First-principles data

## AuLi2Sn [No. 216]
DFT-r2SCAN results
density: 8.05 g/cm^3
energy above the lowest-energy combination of other phases: -56 meV per atom
cohesion energy: 3.01 eV atom⁻¹
density of states at the Fermi energy: 0.24 per eV per atom